Computed values

H-occupied O vacancy in amorphous In-W oxide with In:W = 14:1 | DD-PBE0 (remark: a learned potential made the glass; not checked against measurements; leaves out levels buried in the valence band; some of its traps are shallow in r2SCAN, and may ionise in a larger cell) | σ_sites of the occupied KS defect level, charge -1: 0.41 eV
a-Ga-Sn-Zn-O (Ga:Sn:Zn = 1:2:4) containing an H_i defect | DD-PBE0 (remark: a learned potential made the glass; not checked against measurements; leaves out levels buried in the valence band) | spread (standard deviation) across sites of the occupied Kohn–Sham defect state for a hydroxyl next to two trapped electrons, charge state -1: 0.25 eV
oxygen vacancy (V_O) in amorphous indium antimony oxide with In:Sb = 5:1 | DD-PBE0 (remark: a learned potential made the glass; leaves out levels buried in the valence band; some of its traps are shallow in r2SCAN, and may ionise in a larger cell) | σ_sites of the occupied KS defect level, charge 0: 0.41 eV
interstitial hydrogen in amorphous indium aluminum oxide (In:Al = 2:1) | HSE06 (relaxed in HSE06) (remark: a learned potential made the glass; not checked against measurements; leaves out levels buried in the valence band; some of its traps are shallow in r2SCAN, and may ionise in a larger cell) | spread (standard deviation) across sites of the occupied Kohn–Sham defect state for a hydroxyl next to two trapped electrons, charge state -1: 0.30 eV
interstitial H in amorphous In-La oxide (In:La = 5:1) | hybrid DFT (HSE06) (remark: a learned potential made the glass; not checked against measurements; leaves out levels buried in the valence band; some of its traps are shallow in r2SCAN, and may ionise in a larger cell) | spread (standard deviation) across sites of the occupied Kohn–Sham defect state for a hydroxyl next to two trapped electrons, charge state -1: 0.32 eV
interstitial H in amorphous In-Ge oxide (In:Ge = 5:1) | DFT (r2SCAN) (remark: a learned potential made the glass; not checked against measurements; leaves out levels buried in the valence band; some of its traps are shallow in r2SCAN, and may ionise in a larger cell) | spread (standard deviation) across sites of the occupied Kohn–Sham defect state for a hydroxyl next to two trapped electrons, charge state -1: 0.23 eV
missing oxygen atom in amorphous In-Hf-Zn oxide with In, Hf and Zn in the atomic ratio 3:1:2 | HISS (remark: a learned potential made the glass; leaves out levels buried in the valence band; some of its traps are shallow in r2SCAN, and may ionise in a larger cell) | σ_sites of the occupied KS defect level, charge 0: 0.56 eV
interstitial hydrogen in amorphous indium yttrium oxide (In:Y = 5:1) | DFT (r2SCAN) (remark: a learned potential made the glass; not checked against measurements; leaves out levels buried in the valence band; some of its traps are shallow in r2SCAN, and may ionise in a larger cell) | spread (standard deviation) across sites of the occupied Kohn–Sham defect state for a hydroxyl next to two trapped electrons, charge state -1: 0.25 eV
missing oxygen atom in amorphous In-Ga-Sn oxide with In, Ga and Sn in the atomic ratio 1:1:1 | DFT (r2SCAN) (remark: a learned potential made the glass; probably too shallow; leaves out levels buried in the valence band; some of its traps are shallow in r2SCAN, and may ionise in a larger cell) | σ_sites of the occupied KS defect level, charge 0: 0.29 eV
oxygen vacancy (V_O) in amorphous tin zinc oxide with Sn:Zn = 1:2 | HISS (remark: a learned potential made the glass; leaves out levels buried in the valence band; some of its traps are shallow in r2SCAN, and may ionise in a larger cell) | σ_sites of the occupied KS defect level, charge 0: 0.42 eV